Calculated properties

Crystal	System	Method	Remark	Result
amorphous InGaZnO4	In atom (bonded to 5 O at 2.04 to 2.41 Å), defect-free, quenched sample 2	HSE06 on r2SCAN geometries	such values missed their lab check, which had only other elements; a learned potential made the glass; the sign means little, as η is near 1	¹¹⁵In quadrupole coupling C_Q (eQV_zz/h) -215 MHz
amorphous In-Ga-Zn oxide (In:Ga:Zn = 2:1:3)	In atom (bonded to 5 O and 1 H; to 5 O without the defect; 2.20 Å from the defect) at an O vacancy holding one H (charge -1; as H on metal; the missing O was bonded to 1 In, 2 Ga and 1 Zn; nearest metals Ga at 1.3 Å, In at 1.7 Å, Zn at 2.7 Å, Ga at 3.1 Å and Zn at 3.3 Å)	HSE06 on r2SCAN geometries	such values missed their lab check, which had only other elements; a learned potential made the glass; metals trap two of the electrons, and in HSE06 such forms are almost never as stable as charge +1	¹¹⁵In quadrupole coupling C_Q (eQV_zz/h) 175 MHz
amorphous In-Zn oxide (In:Zn = 5:1)	In atom (bonded to 5 O at 2.06 to 2.31 Å), defect-free, quenched sample 2	DFT (r2SCAN)	such values missed their lab check, which had only other elements; a learned potential made the glass	¹¹⁵In quadrupole coupling C_Q (eQV_zz/h) 202 MHz; η (EFG) 0.60
amorphous In-Zn-O with In:Zn = 1:3	In atom (with a share of the trapped electrons; neighbours O at 2.13, 2.24 and 2.26 Å; nearest metal Zn at 2.66 Å; 2.48 Å from the defect) at interstitial H (charge -1; as a hydroxyl; nearest metals Zn at 2.4 Å, Zn at 2.4 Å, In at 2.5 Å, In at 2.6 Å and Zn at 3.4 Å)	HSE06 on r2SCAN geometries	such values missed their lab check, which had only other elements; a learned potential made the glass; it may ionize in a larger cell; metals trap two of the electrons, and in HSE06 such forms are almost never as stable as charge +1	¹¹⁵In quadrupole coupling C_Q (eQV_zz/h) -282 MHz; η (EFG) 0.60
amorphous In-Ga-Zn oxide (In:Ga:Zn = 3:2:1)	In atom (bonded to 6 O at 2.11 to 2.23 Å), defect-free, quenched sample 2	HSE06 on r2SCAN geometries	such values missed their lab check, which had only other elements; a learned potential made the glass	¹¹⁵In quadrupole coupling C_Q (eQV_zz/h) -129 MHz
amorphous In2O3 (a-In2O3)	In atom (bonded to 5 O at 2.10 to 2.20 Å), defect-free, quenched sample 2	r2SCAN with semicore states	such values missed their lab check, which had only other elements; a learned potential made the glass; the sign means little, as η is near 1	¹¹⁵In quadrupole coupling C_Q (eQV_zz/h) 221 MHz
a-In–Ga–Zn–O with cation ratio In:Ga:Zn = 4:1:1	In atom (bonded to 5 O; to 6 O without the defect; 2.19 Å from the defect) at an O vacancy (charge 0; the missing O was bonded to 4 In; nearest metals In at 1.6 Å, In at 2.0 Å, In at 2.2 Å, In at 2.6 Å and Ga at 3.7 Å)	LAK on r2SCAN geometries	such values missed their lab check, which had only other elements; a learned potential made the glass; it may ionize in a larger cell	¹¹⁵In quadrupole coupling C_Q (eQV_zz/h) 90 MHz
a-In–Ga–Zn–O with cation ratio In:Ga:Zn = 3:1:2	In atom (with a share of the trapped electrons; neighbours O at 2.14, 2.18 and 2.28 Å; nearest metal Zn at 2.88 Å; 1.65 Å from the defect) at an O vacancy (charge 0; the missing O was bonded to 1 In and 3 Zn; nearest metals In at 1.7 Å, Zn at 2.0 Å, Zn at 2.3 Å, Zn at 2.5 Å and Zn at 3.4 Å)	HSE06 on r2SCAN geometries	such values missed their lab check, which had only other elements; a learned potential made the glass; it may ionize in a larger cell	¹¹⁵In quadrupole coupling C_Q (eQV_zz/h) 314 MHz; η (EFG) 0.64
amorphous In-Zn-O with In:Zn = 2:1	In atom (bonded to 6 O at 2.13 to 2.27 Å), defect-free, quenched sample 2	HSE06 on r2SCAN geometries	such values missed their lab check, which had only other elements; a learned potential made the glass	¹¹⁵In quadrupole coupling C_Q (eQV_zz/h) 162 MHz
a-In–Ga–Zn–O with cation ratio In:Ga:Zn = 1:2:1	In atom (bonded to 6 O; 3.40 Å from the defect) at an O vacancy holding two H (charge +2; as one H on metal and a hydroxyl; the missing O was bonded to 1 In, 2 Ga and 1 Zn; nearest metals Ga at 1.7 Å, Ga at 2.2 Å, In at 2.4 Å, Zn at 2.5 Å and Zn at 3.6 Å)	DFT (r2SCAN)	such values missed their lab check, which had only other elements; a learned potential made the glass	¹¹⁵In quadrupole coupling C_Q (eQV_zz/h) -243 MHz; η (EFG) 0.75
amorphous In-Ga-O with In:Ga = 3:1	In atom (with a share of the trapped electrons; neighbours O at 2.14, 2.17, 2.19 and 2.22 Å; nearest metal In at 2.71 Å; 3.7 Å from the defect) at an O vacancy holding one H (charge -1; as H on metal; the missing O was bonded to 2 In and 2 Ga; nearest metals Ga at 2.0 Å, In at 2.2 Å, In at 2.4 Å, Ga at 2.5 Å and Ga at 3.3 Å)	DFT (r2SCAN)	such values missed their lab check, which had only other elements; a learned potential made the glass; it may ionize in a larger cell; metals trap two of the electrons, and in HSE06 such forms are almost never as stable as charge +1; includes a lasting rearrangement of the glass; the sign means little, as η is near 1	¹¹⁵In quadrupole coupling C_Q (eQV_zz/h) 227 MHz; η (EFG) 0.96
a-In–Ga–Zn–O with cation ratio In:Ga:Zn = 3:1:1	In atom (bonded to 5 O and 1 H; to 5 O without the defect; 1.94 Å from the defect) at interstitial H (charge -1; as H on metal; nearest metals Zn at 1.7 Å, In at 1.9 Å, Zn at 2.5 Å, Ga at 3.0 Å and In at 3.1 Å)	HSE06 on r2SCAN geometries	such values missed their lab check, which had only other elements; a learned potential made the glass; usually not the lowest form at this charge	¹¹⁵In quadrupole coupling C_Q (eQV_zz/h) 136 MHz
amorphous In-Ga-Zn oxide (In:Ga:Zn = 10:1:1)	In atom (bonded to 5 O; to 6 O without the defect; 2.34 Å from the defect) at an O vacancy holding two H (charge +2; as one H on metal and a hydroxyl; the missing O was bonded to 4 In; nearest metals In at 2.1 Å, In at 2.2 Å, In at 2.3 Å, In at 2.3 Å and In at 3.4 Å)	DFT (r2SCAN)	such values missed their lab check, which had only other elements; a learned potential made the glass	¹¹⁵In quadrupole coupling C_Q (eQV_zz/h) 270 MHz; η (EFG) 0.50
amorphous In-Ga oxide (In:Ga = 2:1)	In atom (bonded to 5 O; to 6 O without the defect; 3.17 Å from the defect) at interstitial H (charge -1; as a hydroxyl; nearest metals In at 2.5 Å, Ga at 2.5 Å, In at 2.6 Å, In at 2.6 Å and In at 2.9 Å)	DFT (r2SCAN)	such values missed their lab check, which had only other elements; a learned potential made the glass; it may ionize in a larger cell; metals trap two of the electrons, and in HSE06 such forms are almost never as stable as charge +1; includes a lasting rearrangement of the glass	¹¹⁵In quadrupole coupling C_Q (eQV_zz/h) 196 MHz; η (EFG) 0.38
a-In–Ga–Zn–O with cation ratio In:Ga:Zn = 5:1:3	In atom (bonded to 5 O; 3.46 Å from the defect) at an O vacancy holding one H (charge +1; as H on metal; the missing O was bonded to 3 In and 1 Zn; nearest metals Zn at 1.8 Å, In at 2.2 Å, In at 2.3 Å, In at 2.5 Å and In at 3.6 Å)	HSE06 on r2SCAN geometries	such values missed their lab check, which had only other elements; a learned potential made the glass	¹¹⁵In quadrupole coupling C_Q (eQV_zz/h) -347 MHz
a-In–Ga–Zn–O with cation ratio In:Ga:Zn = 2:2:1	In atom (bonded to 6 O at 2.09 to 2.40 Å), defect-free, quenched sample 4	HSE06 on r2SCAN geometries	such values missed their lab check, which had only other elements; a learned potential made the glass	¹¹⁵In quadrupole coupling C_Q (eQV_zz/h) 367 MHz